Simulation summary

Q: What does r²SCAN+rVV10 give for the 121Sb Mössbauer spectrum of Ca2AgSbSe4 (P2/m)?
A: The Sb isomer shift relative to InSb is -8.45 mm/s, the Sb quadrupole coupling constant is 3.62 mm/s, the EFG tensor eigenvalue Vzz for Sb is -8.26 ×10²¹ V/m² and the ηQ(Sb) is 0.19.